Relaxed structures from a DFT study of these cases:
- an O vacancy with added F near the interface of amorphous HfO2 on monolayer WS2
- an O vacancy near the interface of amorphous HfO2 on monolayer WS2

They can include metastable forms and reference structures, such as a clean host or a free molecule. Learned potentials proposed many of the starting structures, and made any amorphous part.

A periodic cell (FH8Hf46O96S32W16, charge -1), relaxed in r2SCAN+rVV10:
199
Lattice="12.6808 0 0 0 10.9819 0 0 0 19.6542" pbc="T T T"
S 1.4 1.463 1.514
S 4.546 1.468 1.52
S 7.713 1.462 1.486
S 10.915 1.47 1.511
S 2.973 4.207 1.548
S 6.129 4.203 1.505
S 9.326 4.189 1.498
S 12.503 4.196 1.511
S 1.405 6.947 1.512
S 7.716 6.945 1.48
S 10.915 6.931 1.468
S 4.538 6.966 1.538
S 2.987 9.709 1.513
S 6.13 9.71 1.52
S 9.326 9.719 1.479
S 12.515 9.702 1.471
W 9.307 0.553 3.046
W 9.314 6.037 3.035
W 7.728 8.78 3.038
W 10.923 8.773 3.016
W 2.97 0.55 3.09
W 12.494 0.533 3.062
W 6.14 0.551 3.077
W 1.389 3.284 3.099
W 4.564 3.291 3.094
W 7.727 3.293 3.053
W 10.91 3.299 3.078
W 2.978 6.04 3.103
W 6.143 6.04 3.066
W 12.493 6.033 3.065
W 1.398 8.781 3.064
W 4.562 8.791 3.092
S 1.364 1.442 4.638
S 10.884 1.448 4.625
S 7.73 1.467 4.626
S 6.161 4.216 4.634
S 9.309 4.221 4.619
S 1.385 6.957 4.648
S 7.739 6.96 4.609
S 10.887 6.955 4.59
S 2.969 9.695 4.648
S 6.167 9.696 4.642
S 9.332 9.671 4.557
S 12.485 9.675 4.606
S 4.561 1.459 4.657
S 2.985 4.205 4.671
S 12.483 4.217 4.651
S 4.578 6.958 4.654
H 8.775 10.063 6.706
H 8.842 3.433 7.104
O 2.416 1.88 7.182
H 11.166 7.335 7.168
O 9.085 10.72 7.334
O 12.084 7.425 7.45
O 11.888 10.645 7.446
Hf 10.655 1.174 7.509
H 6.313 5.396 7.461
O 3.61 6.589 7.541
O 12.076 2.484 7.551
O 1.581 4.622 7.636
O 6.694 6.285 7.573
O 4.348 9.602 7.63
O 5.325 3.842 7.727
O 8.842 2.825 7.861
O 1.879 9.619 7.903
O 5.12 1.038 8.14
Hf 3.087 0.309 8.168
Hf 3.603 4.713 8.207
O 11.008 4.927 8.334
Hf 1.136 2.704 8.454
O 7.432 8.993 8.504
Hf 12.636 9.189 8.501
Hf 0.121 5.715 8.579
Hf 6.522 2.533 8.676
Hf 3.285 8.128 8.667
Hf 5.803 10.197 8.944
O 1.332 7.363 9.069
O 7.347 0.662 9.285
O 10.124 0.869 9.341
Hf 7.157 7.069 9.282
O 9.092 6.43 9.379
O 10.655 8.898 9.442
Hf 8.969 10.077 9.407
O 1.401 0.977 9.478
O 3.033 3.186 9.519
O 7.437 4.357 9.57
Hf 9.563 4.426 9.575
O 5.229 7.972 9.627
O 0.668 4.17 10.032
O 3.778 10.581 9.96
O 3.635 5.562 10.062
O 12.132 6.482 10.402
O 0.62 9.54 10.404
O 5.843 2.52 10.545
O 11.063 3.183 10.62
O 8.422 8.51 10.84
Hf 10.185 7.373 10.929
O 3.052 8.115 10.881
O 6.099 10.236 10.963
O 8.407 2.634 11.08
O 6.537 6.202 11.117
F 11.594 0.157 11.198
Hf 0.943 7.73 11.214
Hf 10.092 1.603 11.284
O 8.745 10.931 11.331
Hf 0.995 0.419 11.398
Hf 2.773 3.991 11.352
O 10.186 5.342 11.371
Hf 4.594 6.761 11.382
Hf 6.905 1.024 11.538
Hf 6.808 4.146 11.564
Hf 12.115 4.67 11.671
Hf 4.153 9.995 11.808
O 1.896 2.252 11.997
O 1.447 5.555 11.957
O 11.641 8.186 12.129
O 4.784 4.415 12.18
O 2.249 10.333 12.507
O 5.231 8.439 12.552
O 4.858 0.61 12.785
Hf 8.212 9.319 12.75
O 8.201 4.677 13.043
O 9.238 7.415 12.998
O 0.035 1.014 13.092
O 6.772 2.525 13.112
O 1.488 7.947 13.095
O 3.689 6.501 13.239
O 9.878 1.706 13.292
O 12.293 3.641 13.402
O 7.304 10.969 13.386
O 9.967 9.827 13.473
O 2.688 4.004 13.641
O 12.181 6.175 13.701
Hf 1.732 6.068 14.038
Hf 1.26 2.439 14.105
Hf 11.036 7.952 14.056
Hf 11.156 0.34 14.221
O 6.003 5.895 14.201
Hf 8.538 3.029 14.295
Hf 4.551 4.444 14.391
Hf 8.042 6.287 14.388
Hf 4.984 7.672 14.414
O 7.151 8.313 14.423
Hf 1.623 9.478 14.445
Hf 5.887 0.908 14.493
O 12.245 9.555 14.628
O 1.896 0.51 14.848
O 3.562 9.075 14.901
O 4.703 2.484 15.111
O 9.987 6.195 15.14
Hf 11.563 4.787 15.218
O 0.923 4.602 15.388
O 1.393 7.537 15.439
O 12.492 1.75 15.521
O 10.195 3.259 15.488
O 7.851 4.533 15.525
O 3.434 5.797 15.52
O 7.5 1.823 15.562
O 5.67 10.325 15.714
O 10.201 0.568 15.905
O 9.866 8.753 15.915
O 2.26 2.613 16.174
O 5.256 7.784 16.426
O 11.965 6.571 16.45
O 7.837 6.925 16.483
O 5.291 4.462 16.613
Hf 7.095 8.9 16.585
O 1.633 9.667 16.727
Hf 1.294 0.735 16.83
Hf 3.898 9.527 16.907
Hf 11.23 2.104 17.135
Hf 4.216 2.491 17.114
Hf 10.136 7.134 17.111
O 11.811 4.106 17.221
O 8.063 10.545 17.192
Hf 1.221 3.997 17.332
Hf 7.186 5.064 17.325
Hf 0.812 7.735 17.287
O 3.348 0.539 17.417
Hf 10.243 10.195 17.436
O 12.059 0.137 17.545
Hf 7.738 1.572 17.528
Hf 3.805 5.993 17.483
O 5.8 1.598 17.938
O 1.624 5.939 17.901
O 3.084 7.916 17.861
O 11.559 8.475 17.976
O 0.553 2.25 18.125
O 3.257 4.021 18.105
O 7.842 3.457 18.171
O 5.671 9.434 18.176
O 9.719 1.279 18.274
O 9.153 5.688 18.256
O 8.893 8.509 18.282
O 5.677 6.09 18.547
H 5.874 10.306 18.546
H 9.539 4.888 18.631
H 5.845 6.95 18.953
H 8.735 8.245 19.194

A periodic cell (FH8Hf46O96S32W16, charge -1), relaxed in HSE06+D3(BJ):
199
Lattice="12.6808 0 0 0 10.9819 0 0 0 19.6542" pbc="T T T"
S 1.326 1.355 1.534
S 4.473 1.36 1.535
S 7.643 1.357 1.507
S 10.843 1.363 1.534
S 6.057 4.099 1.518
S 9.255 4.091 1.514
S 12.43 4.094 1.525
S 1.329 6.844 1.525
S 7.648 6.845 1.502
S 10.842 6.834 1.495
S 4.467 6.858 1.548
S 2.912 9.604 1.53
S 6.058 9.6 1.538
S 9.249 9.607 1.518
S 12.438 9.6 1.498
S 2.896 4.097 1.554
W 9.242 5.935 3.045
W 10.851 8.67 3.035
W 2.898 0.444 3.095
W 6.067 0.446 3.079
W 9.233 0.449 3.057
W 12.424 0.43 3.074
W 1.317 3.179 3.099
W 4.488 3.186 3.09
W 7.655 3.19 3.054
W 10.837 3.198 3.078
W 2.902 5.931 3.095
W 6.072 5.934 3.067
W 12.421 5.93 3.067
W 1.324 8.676 3.068
W 4.486 8.682 3.092
W 7.651 8.672 3.054
S 1.301 1.342 4.638
S 4.488 1.357 4.643
S 7.654 1.367 4.615
S 10.812 1.35 4.608
S 2.91 4.1 4.65
S 6.085 4.109 4.619
S 9.236 4.115 4.609
S 12.413 4.115 4.634
S 4.5 6.846 4.635
S 7.664 6.85 4.605
S 10.819 6.848 4.591
S 1.316 6.85 4.632
S 2.896 9.587 4.638
S 6.085 9.593 4.633
S 9.255 9.568 4.561
S 12.418 9.573 4.604
H 8.938 10.035 6.67
H 8.816 3.464 7.109
H 11.188 7.485 7.092
O 2.391 1.968 7.255
O 9.068 10.736 7.309
O 11.993 2.554 7.371
H 6.267 5.419 7.426
O 12.087 7.548 7.422
O 11.846 10.661 7.367
Hf 10.638 1.184 7.478
O 6.715 6.274 7.522
O 1.546 4.733 7.621
O 3.588 6.612 7.596
O 5.279 3.874 7.783
O 4.25 9.771 7.821
O 8.794 2.873 7.874
O 1.865 9.747 7.983
O 5.084 1.087 8.272
Hf 3.553 4.731 8.282
O 10.955 5.018 8.28
Hf 3.023 0.486 8.371
Hf 0.984 2.817 8.393
O 7.521 8.949 8.489
Hf 12.634 9.291 8.512
Hf 0.069 5.808 8.556
Hf 3.228 8.184 8.647
Hf 6.517 2.585 8.691
Hf 5.932 10.192 8.806
O 1.297 7.452 9.071
O 7.38 0.678 9.227
O 10.161 0.853 9.327
Hf 7.163 6.992 9.262
O 0.998 1.116 9.403
O 9.108 6.494 9.399
Hf 9.013 10.076 9.403
O 5.271 8.016 9.545
O 10.677 8.927 9.466
O 2.905 3.258 9.578
O 7.431 4.475 9.58
Hf 9.569 4.478 9.558
O 0.479 4.25 9.901
O 3.734 5.564 10.152
O 3.119 0.148 10.367
O 12.142 6.544 10.42
O 0.587 9.603 10.435
O 5.848 2.578 10.544
O 10.996 3.222 10.602
O 5.764 10.443 10.742
O 3.071 8.273 10.784
O 8.438 8.553 10.88
O 8.367 2.652 11.011
Hf 10.202 7.4 10.955
O 6.504 6.242 11.142
Hf 10.063 1.624 11.242
Hf 0.919 7.815 11.225
F 11.602 0.257 11.297
Hf 1.115 0.5 11.335
Hf 4.621 6.971 11.325
O 8.693 10.956 11.307
O 10.209 5.381 11.36
Hf 6.864 1.036 11.502
Hf 2.941 4.021 11.475
Hf 6.837 4.17 11.591
Hf 12.14 4.686 11.638
O 1.482 5.5 11.937
Hf 4.03 10.185 11.876
O 1.958 2.325 12.031
O 11.667 8.217 12.147
O 4.88 4.258 12.317
O 5.188 8.588 12.548
O 2.176 10.302 12.626
O 4.844 0.72 12.827
Hf 8.289 9.335 12.786
O 9.288 7.433 13.022
O 0.157 1.039 13.102
O 6.878 2.477 13.096
O 8.226 4.693 13.053
O 1.548 7.923 13.085
O 3.76 6.507 13.154
O 9.914 1.74 13.253
O 7.208 10.903 13.295
O 12.336 3.676 13.39
O 10.019 9.871 13.473
O 2.741 4.049 13.698
O 12.225 6.207 13.72
Hf 1.772 6.075 14.02
Hf 1.305 2.454 14.111
Hf 11.078 7.972 14.077
Hf 11.241 0.393 14.162
O 6.042 5.937 14.225
Hf 8.595 3.047 14.294
Hf 4.612 4.474 14.439
Hf 8.077 6.306 14.408
Hf 5.007 7.708 14.383
O 7.185 8.326 14.414
Hf 5.943 0.941 14.502
Hf 1.635 9.48 14.474
O 12.272 9.586 14.621
O 1.942 0.511 14.902
O 3.583 9.081 14.92
O 4.769 2.505 15.147
Hf 11.614 4.804 15.213
O 10.027 6.203 15.152
O 0.967 4.622 15.397
O 1.392 7.544 15.436
O 7.566 1.822 15.547
O 12.541 1.778 15.516
O 10.243 3.275 15.469
O 7.876 4.546 15.529
O 3.492 5.889 15.491
O 5.704 10.354 15.71
O 10.283 0.575 15.861
O 9.936 8.742 15.893
O 2.306 2.624 16.191
O 5.289 7.826 16.405
O 11.996 6.557 16.487
O 7.871 6.949 16.489
O 5.315 4.505 16.616
Hf 7.107 8.923 16.578
Hf 1.34 0.744 16.848
O 1.668 9.669 16.759
Hf 3.927 9.533 16.911
Hf 11.279 2.108 17.118
Hf 4.245 2.489 17.135
Hf 10.177 7.143 17.121
O 8.11 10.558 17.145
O 11.851 4.1 17.212
Hf 1.256 4.006 17.333
Hf 7.222 5.084 17.329
Hf 0.847 7.735 17.29
O 3.383 0.551 17.449
Hf 10.295 10.21 17.382
O 12.097 0.159 17.549
Hf 7.781 1.58 17.521
Hf 3.837 6.01 17.474
O 5.845 1.603 17.938
O 1.673 5.946 17.9
O 3.128 7.923 17.87
O 11.602 8.486 17.965
O 0.593 2.264 18.128
O 3.297 4.038 18.101
O 9.751 1.285 18.237
O 7.865 3.466 18.157
O 5.708 9.474 18.171
O 9.178 5.699 18.264
O 8.955 8.544 18.266
O 5.706 6.104 18.547
H 5.892 10.36 18.507
H 9.557 4.899 18.635
H 5.877 6.937 18.992
H 8.827 8.381 19.2

A periodic cell (FH8Hf46O96S32W16, charge -1), relaxed in HSE06+D3(BJ):
199
Lattice="12.6808 0 0 0 10.9819 0 0 0 19.6542" pbc="T T T"
S 1.314 1.462 1.525
S 4.468 1.466 1.526
S 7.64 1.462 1.508
S 10.832 1.471 1.537
S 2.889 4.204 1.548
S 6.055 4.201 1.517
S 9.247 4.193 1.521
S 12.417 4.198 1.527
S 1.319 6.948 1.52
S 7.642 6.947 1.498
S 10.832 6.935 1.495
S 4.462 6.964 1.538
S 2.902 9.709 1.519
S 6.052 9.71 1.528
S 9.242 9.719 1.509
S 12.427 9.705 1.492
W 9.233 6.039 3.047
W 7.642 8.779 3.044
W 10.841 8.775 3.03
W 2.89 0.55 3.082
W 6.06 0.55 3.074
W 12.415 0.534 3.068
W 9.226 0.554 3.06
W 1.309 3.284 3.093
W 4.482 3.291 3.083
W 7.646 3.293 3.059
W 10.829 3.3 3.086
W 2.896 6.039 3.087
W 6.062 6.039 3.062
W 12.413 6.034 3.068
W 1.315 8.782 3.061
W 4.48 8.79 3.081
S 1.293 1.446 4.625
S 10.81 1.45 4.619
S 4.48 1.46 4.633
S 7.643 1.467 4.618
S 2.905 4.206 4.642
S 6.073 4.216 4.616
S 9.226 4.221 4.613
S 12.41 4.218 4.637
S 1.312 6.957 4.626
S 4.492 6.957 4.628
S 7.651 6.959 4.601
S 10.811 6.956 4.59
S 2.889 9.695 4.626
S 6.077 9.696 4.625
S 9.243 9.669 4.555
S 12.41 9.677 4.599
H 8.88 10.064 6.684
H 8.91 3.433 7.041
H 11.225 7.358 7.123
O 2.42 1.88 7.173
O 9.11 10.729 7.331
O 12.127 7.461 7.433
Hf 10.661 1.202 7.522
H 6.331 5.394 7.505
O 11.896 10.667 7.465
O 12.092 2.493 7.562
O 1.61 4.633 7.638
O 6.738 6.269 7.608
O 3.628 6.602 7.574
O 4.359 9.618 7.627
O 8.921 2.846 7.808
O 5.34 3.867 7.761
O 1.89 9.631 7.905
O 5.12 1.053 8.146
Hf 3.093 0.32 8.161
Hf 3.619 4.732 8.236
O 11.028 4.996 8.264
Hf 1.156 2.719 8.451
O 7.438 9.025 8.503
Hf 12.647 9.215 8.506
Hf 0.148 5.736 8.567
Hf 6.523 2.537 8.695
Hf 3.297 8.156 8.673
Hf 5.805 10.223 8.94
O 1.352 7.38 9.075
O 7.349 0.677 9.287
O 10.092 0.893 9.342
Hf 7.178 7.12 9.283
O 9.099 6.457 9.37
O 10.666 8.916 9.445
Hf 8.977 10.094 9.403
O 1.447 0.99 9.474
O 3.022 3.214 9.536
Hf 9.612 4.474 9.514
O 7.518 4.264 9.591
O 5.245 7.983 9.63
O 0.606 4.173 9.989
O 3.796 10.57 9.953
O 3.657 5.553 10.097
O 12.16 6.495 10.394
O 0.643 9.548 10.415
O 5.848 2.522 10.561
O 10.999 3.212 10.604
O 8.44 8.513 10.844
Hf 10.208 7.389 10.921
O 3.079 8.114 10.877
O 6.116 10.233 10.955
F 11.675 0.28 11.107
O 6.551 6.172 11.07
O 8.369 2.577 11.203
Hf 0.965 7.737 11.21
Hf 10.08 1.608 11.291
O 10.208 5.372 11.34
O 8.759 10.923 11.334
Hf 1.054 0.43 11.395
Hf 2.842 3.992 11.395
Hf 4.627 6.77 11.377
Hf 6.9 1.02 11.568
Hf 6.846 4.13 11.578
Hf 12.125 4.673 11.651
Hf 4.188 9.987 11.802
O 1.932 2.255 12.005
O 1.469 5.522 11.951
O 11.666 8.18 12.124
O 4.821 4.397 12.2
O 2.294 10.324 12.509
O 5.249 8.429 12.557
O 4.904 0.599 12.783
Hf 8.252 9.325 12.758
O 9.262 7.425 13.005
O 0.08 0.981 13.092
O 8.23 4.674 13.054
O 1.519 7.931 13.088
O 6.755 2.535 13.161
O 3.718 6.485 13.228
O 9.929 1.699 13.304
O 12.322 3.634 13.377
O 7.333 10.97 13.396
O 10.01 9.828 13.468
O 2.727 3.992 13.651
O 12.207 6.168 13.7
Hf 1.758 6.056 14.029
Hf 11.065 7.951 14.049
Hf 1.281 2.429 14.099
Hf 11.2 0.336 14.226
O 6.034 5.892 14.201
Hf 8.566 3.02 14.294
Hf 4.589 4.434 14.402
Hf 8.073 6.287 14.399
Hf 5.002 7.655 14.413
O 7.174 8.309 14.425
Hf 1.654 9.467 14.438
Hf 5.915 0.913 14.503
O 12.281 9.545 14.615
O 1.919 0.497 14.854
O 3.591 9.065 14.902
O 4.723 2.471 15.132
O 10.021 6.201 15.14
Hf 11.592 4.782 15.211
O 0.949 4.582 15.374
O 1.412 7.527 15.427
O 12.517 1.741 15.512
O 10.222 3.262 15.476
O 7.881 4.533 15.528
O 3.47 5.798 15.51
O 7.534 1.814 15.57
O 5.694 10.323 15.721
O 10.236 0.558 15.905
O 9.931 8.742 15.915
O 2.281 2.595 16.175
O 5.276 7.785 16.423
O 11.998 6.538 16.468
O 7.862 6.932 16.491
O 5.314 4.462 16.612
Hf 7.099 8.904 16.579
O 1.667 9.653 16.721
Hf 1.324 0.722 16.826
Hf 3.918 9.51 16.907
Hf 11.261 2.088 17.128
Hf 4.236 2.47 17.127
Hf 10.18 7.129 17.116
O 11.842 4.081 17.207
O 8.093 10.527 17.197
Hf 1.244 3.981 17.322
Hf 7.216 5.059 17.326
Hf 0.848 7.716 17.28
O 3.368 0.527 17.426
Hf 10.28 10.185 17.428
O 12.088 0.131 17.543
Hf 7.767 1.56 17.534
Hf 3.827 5.973 17.48
O 5.827 1.588 17.941
O 1.66 5.918 17.893
O 3.104 7.897 17.857
O 11.615 8.458 17.97
O 0.579 2.237 18.115
O 3.279 4.005 18.098
O 7.858 3.447 18.165
O 9.181 5.677 18.249
O 5.689 9.432 18.177
O 9.746 1.27 18.265
O 8.977 8.51 18.298
H 5.883 10.306 18.534
H 9.56 4.88 18.625
O 5.693 6.067 18.552
H 5.861 6.904 18.991
H 8.842 8.294 19.22
